Simulation summary

At the r2SCAN ΔSCF on r2SCAN+rVV10 geometries level, a C atom (bonded to 3 H and Al) of intact adsorbed AlMe2(OiPr) on bare monoclinic-phase HfO<sub>2</sub> (-111) substrate (θ = 0.76 nm⁻²) (remark: its lab check passed, but had no case like this) shows a C 1s core-level binding energy (CLBE, from the surface's pre-adsorption vacuum level, aligned to one measured peak) of 288.50 eV.
According to PBEsol ΔSCF on r2SCAN+rVV10 geometries, a C atom (bonded to 3 H and N; one of 4 alike) of intact adsorbed Mo(NtBu)2(NMe2)2 on amorphous SiO<sub>2</sub> bearing 4.1 fluorine atoms per square nanometer (θ = 0.69 nm⁻²) (remark: its lab check passed, but had no case like this; one small patch, and a learned potential made the glass; the surface is metastable, as it has a lower form) has a C 1s core-level binding energy (CLBE, from the surface's pre-adsorption vacuum level, aligned to one measured peak) of 291.20 eV.